Computed values

rigid-ion Morse (force field) gives ZrGe3O8 in P2/c, monoclinic (P2/c-ordered, unlike-pair fraction 25%) a volume of 11.2 A^3/atom.
r²SCAN gives GaIn2Sb3 in Imm2, orthorhombic a lowest zone-centre optic mode frequency (negative when imaginary) of 43.42 1/cm.
PET-MAD-S 1.6 (machine-learned potential) predicts that Sn2C3 in R3m, rhombohedral (remark: doubtful: it includes the strain energy of another functional's geometry) has an E_form of 1.26 eV/atom.
GW (G0W0 from PBE) predicts that AlGa2P2As in P3m1, trigonal has a calculated direct gap Eg,dir of 2.157 eV.
GGA-PBE predicts that rock-salt scandium monosulfide in Fm-3m, cubic has a C44 of 33.43 GPa, a Poisson's ratio (Voigt–Reuss–Hill average) of 0.273, a vL (polycrystal) of 6.894 km s⁻¹, an aggregate shear-wave velocity VS of 3.855 km s⁻¹ and a θD^el of 489.7 K.
SCAN gives InAg in C2/m, monoclinic a density of electronic states g(E) within roughly 0.4 eV on either side of the Fermi level of 0.312 states/eV per atom.
PET-OMat-S (machine-learned potential) predicts that InZr2Te3 in P-3m1, trigonal (remark: without LO-TO splitting) has a highest Γ-point phonon frequency of 189 1/cm.
PET-OMat-S (machine-learned potential) predicts that HgFe3C in Pm-3m, cubic has a volume of 11.8 A^3/atom.
WC gives HgCu2SiTe4 in Aem2, orthorhombic (remark: doubtful: it includes the strain energy of another functional's geometry) an E_form of -0.04 eV/atom.
GGA-PBE gives CrC (chromium monocarbide) in P-6m2, hexagonal (using the MoC cell parameters) a net spin moment of 0.00 μB per atom.
MEAM (force field) gives Fe3Co2Mn in P-3m1 (+1% biaxial strain in the (10-10) plane) an energy relative to the unstrained structure of 2.252 meV per atom and a ⟨σ∥⟩ (tension positive) of 3.039 GPa.
PBE+U gives ordered Mg0.5Zn0.5O in Pmn21, orthorhombic a volume of 12.3 A^3/atom.